PBE gives the hafnium niobium nitride Hf₂Nb₅N₇ in C2/m a formation energy of -1.2 eV per atom.
PBE predicts that HfBaO₂S in P4/mmm (remark: doubtful) has a hole mass (harmonic mean over directions) of 1.488 m_e.
PBEsol predicts that cubic MoBaO₃ has a lattice constant a of 4.011 Å, a density of 7.236 g/cm³ and a mean distance to the nearest neighbour of 2.172 Å. Experimentally, it has a = 4.04 Å (perovskite type) and a density of 7.08 g/cm³ (cubic perovskite, theoretical density).
revTPSS predicts that AlB₃Sb₄ in P-43m (shear strain of +2.25% between the [001] and [110] directions) has an energy relative to the unstrained cell of 1.997 meV/atom and a shear stress of 1.409 GPa.
SevenNet-0 (machine-learned potential) predicts that GeSc2SeTe3 in Imm2 (remark: without LO-TO splitting) has a highest zone-center phonon of 181 cm⁻¹.
PET-OMat-S (machine-learned potential) gives YAlO3 in R-3c (-1.2% uniaxial strain along [0001]) (remark: without LO-TO splitting) a highest zone-center phonon of 747 cm⁻¹.
r2SCAN predicts that ordered Mg₀.₅Zn₀.₅O in R-3m (+2% [0001] uniaxial strain) has a lowest optical phonon at the zone centre (negative if imaginary) of 105.0 cm⁻¹, a mean electronic relative permittivity of 3.781, a long-wavelength refractive index (mean over directions) of 1.945 and a birefringence (extraordinary less ordinary index) of -0.016.
LDA+SOC gives MoTiS₂Se₂ in P3m1 a density of states at the Fermi level of 0.235 states/eV per atom.